Formula; Space group; System; Functional; Remark; Result
Si4CSn2Ge; P1; ordered, space group Cm, 67% unlike pairs; HSE06; doubtful: it includes the strain energy of another functional's geometry; energy relative to the Cm ordering with 100% unlike pairs -0.479 meV per atom
SnGeBi4Te8; Cm; +1.5% [010] uniaxial strain; MACE-MPA-0+D3(BJ) (machine-learned potential); -; "ΔE vs. the undeformed cell 0.791 meV per atom; uniaxial stress (tension positive) 0.518 GPa"
ZrHfGa4; P6/mmm; -; r²SCAN; -; ΔHf -0.48 eV atom⁻¹
AlNa3F6; I4/mmm; under 5 GPa pressure; r²SCAN; -; conduction-band effective mass 0.62 mₑ
orthorhombic TiBaO3; -; -; vdW-DF-C09; -; orientationally averaged effective hole mass (harmonic average) 1.138 mₑ
AgNi4Ca2P3; P-4m2; -; PBEsol; -; mean atomic volume 14.7 Å³/atom
Co5Cr; P4/mmm; -; PBEsol+DMFT; -; "highest long-lived on-site d-electron moment in the paramagnetic (PM) phase 0.639 μB; largest unscreened (instantaneous) d-shell local moment 2.017 μB; mass enhancement factor 1.871"
Au6CoPd; I4/mmm; -; PET-OMat-S (machine-learned potential); -; "GH 21.92 GPa; VRH-averaged elastic modulus E 62.42 GPa; elastic modulus C11 158.5 GPa; elastic modulus C12 123.8 GPa; elastic modulus C13 129.5 GPa; elastic modulus C33 149.9 GPa"
SnGeSi7C3; Cm; -1.5% biaxial strain parallel to (001); PBEsol; -; "mean density of states in a window of roughly ±0.4 eV centred on EF 0.210 states/eV per atom; ΔE vs. the undeformed cell 4.594 meV per atom; average in-plane normal stress (+ tensile, − compressive) -3.058 GPa"
SnGa2CdAs4; I-42m; -; HSE06; -; mean atomic volume 25.5 Å³/atom
Ni14PtFe; Amm2; -1.5% biaxial strain parallel to (100); EAM (force field); -; "ΔE vs. the undeformed cell 6.414 meV per atom; average in-plane normal stress (+ tensile, − compressive) -6.408 GPa"
SnTiPb2O6; Fm-3m; -; PBEsol; -; calculated minimum direct band gap 2.575 eV
SnZrHf2S8; P-1; ordered P-1 structure; rev-vdW-DF2; doubtful; conduction-band effective mass 0.48 mₑ
ordered Ba0.5Ca0.5Te; P4/mmm; -; r²SCAN; -; bulk elastic modulus 35 GPa
Ni3Au2AgIn2; Amm2; -; PET-OMat-S (machine-learned potential); -; lowest zone-center optical phonon frequency (negative if imaginary) 61.30 cm⁻¹
ordered Sc0.2Al0.8N; Immm; -3.6% biaxial strain parallel to (001); r²SCAN; -; mean atomic volume 8.4 Å³/atom